DFT results

Within r²SCAN+rVV10, Sn-In-Al-O glass (cation ratio Sn:In:Al = 65:26:9) (remark: a learned potential made the glass) is found to have a mean Born effective charge of aluminum of 2.88 e, a mean Born effective charge of indium of 3.36 e, a mean Born effective charge of oxygen of -2.07 e and a mean Born effective charge of tin of 4.06 e.
Within r²SCAN+rVV10, Zn-Ga-Sn-O glass (cation ratio Zn:Ga:Sn = 46:32:22) (remark: a learned potential made the glass) is found to have a mean Born effective charge of gallium of 2.95 e, a mean Born effective charge of oxygen of -2.03 e, a mean Born effective charge of tin of 3.93 e and a mean Born effective charge of zinc of 2.15 e.
amorphous Pb50Ba40Bi10 oxide was studied in r²SCAN+rVV10 (remark: a learned potential made the glass), where its mean Born effective charge of barium equals 2.73 e, its mean Born effective charge of bismuth equals 3.09 e, its mean Born effective charge of oxygen equals -2.45 e and its mean Born effective charge of lead equals 2.32 e.
In-Ga-Ge-O glass (cation ratio In:Ga:Ge = 50:30:20) was studied in r²SCAN+rVV10 (remark: a learned potential made the glass), where its mean Born effective charge of gallium equals 2.99 e, its mean Born effective charge of germanium equals 3.51 e, its mean Born effective charge of indium equals 3.28 e and its mean Born effective charge of oxygen equals -2.03 e.
Within r²SCAN+rVV10, Zn-Zr-Ga-O glass (cation ratio Zn:Zr:Ga = 65:28:7) (remark: a learned potential made the glass) is found to have a mean Born effective charge of gallium of 3.03 e, a mean Born effective charge of oxygen of -2.29 e, a mean Born effective charge of zinc of 2.16 e and a mean Born effective charge of zirconium of 4.98 e.
Within r²SCAN+rVV10, gallium-germanium-selenium glass (15 at.% Ga, 30 at.% Ge and 55 at.% Se) (remark: a learned potential made the glass) is found to have a mean Born effective charge of gallium of 2.51 e, a mean Born effective charge of germanium of 2.14 e and a mean Born effective charge of selenium of -1.84 e.
Hf-Al-La-Zr-O glass (cation ratio Hf:Al:La:Zr = 42:22:19:17) was studied in r²SCAN+rVV10 (remark: a learned potential made the glass), where its mean Born effective charge of aluminum equals 2.97 e, its mean Born effective charge of hafnium equals 4.86 e, its mean Born effective charge of lanthanum equals 4.21 e, its mean Born effective charge of oxygen equals -2.42 e and its mean Born effective charge of zirconium equals 5.00 e.
Within r²SCAN+rVV10, amorphous Ta50Bi45Ge5 oxide (remark: a learned potential made the glass) is found to have a mean Born effective charge of bismuth of 4.28 e, a mean Born effective charge of germanium of 3.80 e, a mean Born effective charge of oxygen of -2.51 e and a mean Born effective charge of tantalum of 5.96 e.
Within r²SCAN+rVV10, amorphous Hf67Al27Zr6 oxide (remark: a learned potential made the glass) is found to have a mean Born effective charge of aluminum of 3.06 e, a mean Born effective charge of hafnium of 4.91 e, a mean Born effective charge of oxygen of -2.36 e and a mean Born effective charge of zirconium of 5.03 e.
Within r²SCAN+rVV10, Sn-In-Si-O glass (cation ratio Sn:In:Si = 74:19:7) (remark: a learned potential made the glass) is found to have a mean Born effective charge of indium of 3.39 e, a mean Born effective charge of oxygen of -2.05 e, a mean Born effective charge of silicon of 3.43 e and a mean Born effective charge of tin of 4.10 e.
Within r²SCAN+rVV10, Hf-La-Sr-O glass (cation ratio Hf:La:Sr = 59:32:9) (remark: a learned potential made the glass) is found to have a mean Born effective charge of hafnium of 4.76 e, a mean Born effective charge of lanthanum of 4.19 e, a mean Born effective charge of oxygen of -2.50 e and a mean Born effective charge of strontium of 2.57 e.
Within r²SCAN+rVV10, Ta-Hf-Al-O glass (cation ratio Ta:Hf:Al = 57:29:14) (remark: a learned potential made the glass) is found to have a mean Born effective charge of aluminum of 3.25 e, a mean Born effective charge of hafnium of 5.20 e, a mean Born effective charge of oxygen of -2.37 e and a mean Born effective charge of tantalum of 5.77 e.
Si-doped In<sub>2</sub>O<sub>3</sub> glass (16 cation % Si) was studied in r²SCAN+rVV10 (remark: a learned potential made the glass), where its mean Born effective charge of indium equals 3.25 e, its mean Born effective charge of oxygen equals -2.06 e and its mean Born effective charge of silicon equals 3.27 e.
Within r²SCAN+rVV10, Ta-Ti-Bi-O glass (cation ratio Ta:Ti:Bi = 54:36:10) (remark: a learned potential made the glass) is found to have a mean Born effective charge of bismuth of 4.58 e, a mean Born effective charge of oxygen of -2.62 e, a mean Born effective charge of tantalum of 6.46 e and a mean Born effective charge of titanium of 5.12 e.
Within r²SCAN+rVV10, amorphous Hf51Ti27Si22 oxide (remark: a learned potential made the glass) is found to have a mean Born effective charge of hafnium of 5.03 e, a mean Born effective charge of oxygen of -2.31 e, a mean Born effective charge of silicon of 3.67 e and a mean Born effective charge of titanium of 4.57 e.
Within r²SCAN+rVV10, (La<sub>0.89</sub>Al<sub>0.11</sub>)<sub>2</sub>O<sub>3</sub> glass (remark: a learned potential made the glass) is found to have a mean Born effective charge of aluminum of 2.56 e, a mean Born effective charge of lanthanum of 4.05 e and a mean Born effective charge of oxygen of -2.58 e.
amorphous Si66H34 at 2.067 g/cm³ was studied in r²SCAN+rVV10 (remark: a learned potential made the glass), where its mean Born effective charge of hydrogen equals -0.60 e and its mean Born effective charge of silicon equals 0.31 e.
Within r²SCAN+rVV10, Ti/Al-doped SiO<sub>2</sub> glass (13 cation % Ti and 8 cation % Al) (remark: a learned potential made the glass) is found to have a mean Born effective charge of aluminum of 2.68 e, a mean Born effective charge of oxygen of -1.70 e, a mean Born effective charge of silicon of 3.32 e and a mean Born effective charge of titanium of 3.81 e.
(Al<sub>0.72</sub>La<sub>0.28</sub>)<sub>2</sub>O<sub>3</sub> glass was studied in r²SCAN+rVV10 (remark: a learned potential made the glass), where its mean Born effective charge of aluminum equals 2.72 e, its mean Born effective charge of lanthanum equals 3.96 e and its mean Born effective charge of oxygen equals -2.04 e.
Within r²SCAN+rVV10, indium-germanium-selenium glass (5 at.% In, 8 at.% Ge and 87 at.% Se) (remark: a learned potential made the glass) is found to have a mean Born effective charge of germanium of 2.48 e, a mean Born effective charge of indium of 2.80 e and a mean Born effective charge of selenium of -0.36 e.
Hf-Ba-O glass (cation ratio Hf:Ba = 52:48) was studied in r²SCAN+rVV10 (remark: a learned potential made the glass), where its mean Born effective charge of barium equals 2.74 e, its mean Born effective charge of hafnium equals 4.34 e and its mean Born effective charge of oxygen equals -2.35 e.
Al-Ta-Hf-O glass (cation ratio Al:Ta:Hf = 44:39:17) was studied in r²SCAN+rVV10 (remark: a learned potential made the glass), where its mean Born effective charge of aluminum equals 3.09 e, its mean Born effective charge of hafnium equals 4.85 e, its mean Born effective charge of oxygen equals -2.20 e and its mean Born effective charge of tantalum equals 5.53 e.
Al-Si-Hf-O glass (cation ratio Al:Si:Hf = 47:33:20) was studied in r²SCAN+rVV10 (remark: a learned potential made the glass), where its mean Born effective charge of aluminum equals 2.85 e, its mean Born effective charge of hafnium equals 4.40 e, its mean Born effective charge of oxygen equals -1.87 e and its mean Born effective charge of silicon equals 3.32 e.
Within r²SCAN+rVV10, Si<sub>13.3</sub>Al<sub>12.4</sub>B<sub>12.4</sub>La<sub>4.7</sub>O<sub>29.7</sub>N<sub>27.4</sub> glass (remark: a learned potential made the glass) is found to have a mean Born effective charge of aluminum of 2.78 e, a mean Born effective charge of boron of 2.00 e, a mean Born effective charge of lanthanum of 3.97 e, a mean Born effective charge of nitrogen of -2.26 e, a mean Born effective charge of oxygen of -1.96 e and a mean Born effective charge of silicon of 3.21 e.